{"compound": "CsBiHf2O6", "space_group": "Pmc21", "system": "compare: mixture", "method": "RPBE", "volume calculated with the RPBE functional [Å³/atom]": 17.41, "RPBE formation energy [eV/atom]": -2.409}
{"compound": "YLuI₃Cl₃", "space_group": "C2", "method": "HSE06 hybrid DFT", "calculated direct band gap [eV]": 4.22}
{"compound": "Fe₅Rh₂Ga intermetallic", "space_group": "I-4m2", "method": "r2SCAN meta-GGA", "maximum atomic magnetic moment μ_max [Bohr magnetons]": 3.07, "Js [T]": 1.74, "magnitude of the spin polarisation P at the Fermi energy [%]": 31, "FM stabilisation energy against the most favourable competing order [meV per magnetic atom]": 59.9}
{"compound": "sodium niobium boride Na₂Nb₃B₁₂", "space_group": "C2/m", "method": "GGA-PBE", "volumetric mass density [g/cm3]": 4.54, "cohesive energy Ec [eV/atom]": 6.14, "DOS at the Fermi level [per eV per atom]": 0.09}
{"compound": "FeSbS₃", "space_group": "Pm", "method": "r2SCAN+rVV10", "calculated energy gap [eV]": 0.5}
{"compound": "Fe2OF3", "space_group": "C2/m", "method": "r2SCAN+U", "maximum atomic magnetic moment μ_max [Bohr magnetons]": 3.90, "Js [T]": 0.00, "FM stabilisation energy against the most favourable competing order [meV per magnetic atom]": -68}
{"compound": "Nb₂CBi₂", "space_group": "P-3m1", "method": "r2SCAN meta-GGA", "average volume per atom [Å³/atom]": 21}
{"compound": "Cd₂As₃I", "space_group": "C2/c", "method": "r2SCAN meta-GGA", "formation enthalpy [eV/atom]": -0.3}